- Al2Te2Se (Imm2): r2SCAN+rVV10 density 4.32 g/cm³, energy above competing phases 23 meV/atom, cohesive energy 3.70 eV/atom
- TaFe3Ni12 (P4/mmm): r²SCAN density 9.79 g/cm³, energy above competing phases 20 meV/atom, cohesive energy 5.02 eV/atom, states at Fermi level 0.55 per eV per atom
- Cs6OBr4 (R-3c): r2SCAN+rVV10 density 4.12 g/cm³, energy above competing phases 12 meV/atom, cohesive energy 3.05 eV/atom
- CuPdAsSe2 (Cmc21): r²SCAN density 6.81 g/cm³, energy above competing phases -4 meV/atom, cohesive energy 3.50 eV/atom, states at Fermi level 0.35 per eV per atom
- Zr3SnO8 (P-1): r²SCAN density 6.07 g/cm³, energy above competing phases 41 meV/atom, cohesive energy 6.82 eV/atom
- BiS2 (C2/m): rev-vdW-DF2 density 6.30 g/cm³, energy above competing phases 5 meV/atom
- Ba7ZnAs16S32 (P1): HSEsol density 3.74 g/cm³, energy above competing phases 73 meV/atom
- BN (Fmm2): r2SCAN+D4 density 2.29 g/cm³, energy above competing phases -1225 meV/atom; vs experiment: BN (zincblende, F-43m): density 3.489 g/cm³ (theoretical density from lattice)
- PbSb4Te7 (P-3m1): optB86b-vdW density 6.69 g/cm³, energy above competing phases 2 meV/atom
- Sr7Cu16TiO24 (C2): r2SCAN+U density 5.46 g/cm³, energy above competing phases 99 meV/atom
- KAu2Cd3 (C2/m): LDA density 8.78 g/cm³, energy above competing phases 62 meV/atom, states at Fermi level 0.35 per eV per atom
- Ti3Al2O (P4132): r2SCAN+rVV10 density 4.37 g/cm³, energy above competing phases -48 meV/atom, cohesive energy 5.49 eV/atom, states at Fermi level 0.37 per eV per atom
- Cs4Fe2O5 (C2/c): r2SCAN+U density 4.83 g/cm³, energy above competing phases -7 meV/atom
- FeV2O6 (P-1): r2SCAN+U density 4.16 g/cm³, energy above competing phases 26 meV/atom
- monoclinic Cu2GeS3: r²SCAN density 4.49 g/cm³, energy above competing phases 9 meV/atom, cohesive energy 3.82 eV/atom; vs experiment: density 4.36 g/cm³
- Y2Fe2Ni15 (R-3m): r²SCAN density 8.25 g/cm³, energy above competing phases 40 meV/atom, cohesive energy 4.79 eV/atom, states at Fermi level 0.91 per eV per atom
- (NS2)8(AsF6)7(PF6) (C2/m): rev-vdW-DF2 density 2.74 g/cm³, energy above competing phases 63 meV/atom
- GdAg3Te3 (R-3): r2SCAN+rVV10 density 7.52 g/cm³, energy above competing phases 1 meV/atom, cohesive energy 3.68 eV/atom
- La23PtAl72 (P-6m2): r²SCAN density 4.17 g/cm³, energy above competing phases 58 meV/atom, cohesive energy 4.13 eV/atom, states at Fermi level 0.36 per eV per atom
- Sn7RuO16 (R-3): r2SCANh density 7.62 g/cm³, energy above competing phases 120 meV/atom
- Ti3GeO8 (P2/m): r²SCAN density 4.69 g/cm³, energy above competing phases 14 meV/atom, cohesive energy 6.30 eV/atom
- MnFe4SiB2 (I4/mcm): r²SCAN density 6.90 g/cm³, energy above competing phases 31 meV/atom, cohesive energy 5.15 eV/atom, states at Fermi level 0.49 per eV per atom
- CdAlSbSe (R3m): r2SCAN+rVV10 density 4.93 g/cm³, energy above competing phases -15 meV/atom, cohesive energy 3.15 eV/atom
- La4Ge2Sb (I-42d): r²SCAN density 6.35 g/cm³, energy above competing phases 8 meV/atom, cohesive energy 4.81 eV/atom, states at Fermi level 0.84 per eV per atom
- Rb2PbO2 (P-1): r²SCAN density 5.39 g/cm³, energy above competing phases -14 meV/atom, cohesive energy 3.37 eV/atom
- MgRh2Si (Fm-3m): r²SCAN density 8.14 g/cm³, energy above competing phases -6 meV/atom, cohesive energy 5.11 eV/atom, states at Fermi level 0.24 per eV per atom
- La3RuGe3 (Cmcm): r²SCAN density 7.28 g/cm³, energy above competing phases 110 meV/atom, cohesive energy 5.02 eV/atom, states at Fermi level 0.64 per eV per atom
- γ-TiCu: r²SCAN density 6.56 g/cm³, energy above competing phases -10 meV/atom, cohesive energy 4.42 eV/atom, states at Fermi level 0.58 per eV per atom; vs experiment: TiCu (amorphous): density 6.25 g/cm³
- MgZr(SO4)3 (R-3): r2SCAN+rVV10 density 2.79 g/cm³, energy above competing phases -4 meV/atom, cohesive energy 5.14 eV/atom
- LaRuGe (P4/nmm): r²SCAN density 7.79 g/cm³, energy above competing phases -23 meV/atom, cohesive energy 5.45 eV/atom, states at Fermi level 0.81 per eV per atom
- LaIrGe (I41md): r²SCAN density 9.85 g/cm³, energy above competing phases 6 meV/atom, cohesive energy 5.92 eV/atom, states at Fermi level 0.38 per eV per atom
- PbSn(BO3)2 (R-3): r²SCAN density 6.07 g/cm³, energy above competing phases -7 meV/atom, cohesive energy 5.66 eV/atom